DFT results

| Compound | Symmetry | System | Method | Result | measured |
|---|---|---|---|---|---|
| Janus SnSSe | P3m1 | - | PBE+D3(BJ) | a-axis length 3.750 angstrom; cell parameter along the c axis 5.907 angstrom | - |
| HfN (hafnium nitride) | P6<sub>3</sub>/mmc | (10-10) surface plane, 10.9 Å film | rVV10 | computed bandgap energy 0.00 eV | bulk HfN (Fm-3m): band gap = 0 eV (a metal, no gap) |
| Ni<sub>2</sub>AuSn(001) surface | Cmcm | 4.3 Å film | PBEsol | density of states N(E) averaged over approximately E<sub>F</sub> ± 0.2 eV 0.747 states/eV per atom | - |
| ordered Hf<sub>0.5</sub>Zr<sub>0.25</sub>Ti<sub>0.25</sub>Se<sub>2</sub> | P-3m1 | - | r²SCAN+D3(BJ) | density of states N(E) averaged over approximately E<sub>F</sub> ± 0.4 eV 0.115 states/eV per atom | - |